DFT results

Formula; Symmetry; Functional; Largest lasting moment of a d shell in the paramagnet [μB]; Largest instantaneous moment of a d shell [μB]
cobalt(III) fluoride (CoF3); R-3c, no. 167; PBEsol+DMFT; 3.809; 3.831